First-principles data

ordered Cd0.5Hg0.5Se0.5Te0.5 (Pmm2, #25) ([001], [010] shear strain component = +1.8%) was studied in revTPSS, where its strain energy equals 0.549 meV/atom and its shear stress σs equals 0.312 GPa.
Within MACE-MPA-0 (machine-learned potential), LiNbO3-type ZnSnO3 (R3c) (+2% uniaxial strain along [11-20]) is found to have a strain energy of 2.980 meV/atom and a uniaxial tensile stress (negative in compression) of 4.121 GPa.
Within PBE, Cs6OBr4 (R-3c) (+0.8% biaxial strain in the (0001) plane) is found to have a strain energy of 0.293 meV/atom and a direction-averaged in-plane stress σip (positive for tension) of 0.141 GPa.
In7P5As2 (R3m, #160) ((0001) biaxial strain, ε = +1.5%) was studied in SevenNet-0 (machine-learned potential), where its strain energy equals 3.850 meV/atom and its direction-averaged in-plane stress σip (positive for tension) equals 1.410 GPa.